Calculated properties

a vacuum-separated HfO2 (100) slab containing 6 cation planes and constructed from the cubic structure (space group Fm-3m) (H2O uptake: 2 per 25 Å² per face) was studied in HSE06 on r2SCAN+rVV10 geometries (remark: not checked against measurements; the lowest empty level may be a vacuum state; the film left that phase as it relaxed, and what it became depends on the search; sensitive to the arrangement of H; the k-mesh can miss a band edge), where its EEA on the high-vacuum-level side of the film equals 1.84 eV, its electron affinity of the surface with the lower vacuum level equals 0.57 eV and its calculated band gap (counting any surface states) equals 5.5 eV.
an unsupported 8-cation-layer (101) slab cleaved from ferroelectric o-ZrO2 (Pca21) (clean slab at +1.5% equibiaxial strain, polar axis along [001]) was studied in HSE06 on r2SCAN+rVV10 geometries (remark: not checked against measurements; it may have no barrier to the lower form; only metastable; the k-mesh can miss a band edge), where its depth of the bulk conduction band minimum below the vacuum level of the positive polar face equals 1.20 eV.